Computed values

| crystal | symmetry | case | method | remark | result |
|---|---|---|---|---|---|
| Zr$_8$Y$_2$O$_{19}$ | P$\bar{4}$m2 | - | DFT-r2SCAN | - | largest electronic linear electro-optic coefficient r^el 0.21 pm/V |
| Ru$_3$Hf$_2$Sb$_2$ | R3m | - | DFT-r2SCAN | - | largest phonon frequency in the Brillouin zone 260 1/cm; highest zone-centre LO frequency 260 1/cm; average phonon frequency 161 1/cm; θ$_D$ (from mean phonon frequency) 309 K; largest phonon band gap 0 1/cm; vibrational energy at 0 K 30.0 meV per atom |
| Sr3Ga3N5 | P-1 | - | DFT-r2SCAN | - | c$_V$(298 K) 0.411 J g⁻¹ K⁻¹ |
| In2S3 | R-3c | - | r2SCAN + SOC | The undoped crystal's own electrons and holes change the coefficient by 10 μV/K or more up to 10¹⁸ per cm³ at 900 K, and the second set's often at heavier doping and lower temperature too. Those values hang on the gap, and on giving electrons and holes the same relaxation time. r2SCAN usually makes a gap too narrow. HSE06 gives these bands a gap of 1.40 eV | intrinsic electrical conductivity divided by the relaxation time at 600 K 0.00053 ×10¹⁸ per Ω m s; intrinsic electrical conductivity divided by the relaxation time at 900 K 0.026 ×10¹⁸ per Ω m s |
| CrHoO$_3$ | Pnma | at a temperature of 300 K | r2SCAN+U | - | κ$_L$ along a in a single 100 nm grain 5.3 W/m-K; lattice thermal conductivity along the b axis within a single 100 nm grain 5.0 W/m-K; intragrain lattice thermal conductivity along c for a grain size of 100 nm 4.9 W/m-K |
| NaP$_2$ | C2/m | at a temperature of 300 K | DFT-r2SCAN | - | κ$_L$ along a in a single 100 nm grain 1.1 W/m-K; lattice thermal conductivity along the b axis within a single 100 nm grain 5.8 W/m-K; intragrain lattice thermal conductivity along c for a grain size of 100 nm 1.3 W/m-K |
| Fe$_2$Ti$_2$Ba$_2$As$_4$O | I4/mmm | - | DFT-r2SCAN | - | E$_{form}$ -1.30 eV/atom |
| Ba$_3$Se$_2$S | P$\bar{3}$m1 | - | r2SCAN+rVV10 | - | per-axis rms displacement of Ba atoms from equilibrium at 298 K 0.099 Å; per-axis rms displacement of Se atoms from equilibrium at 298 K 0.103 Å; per-axis rms displacement of S atoms from equilibrium at 298 K 0.105 Å |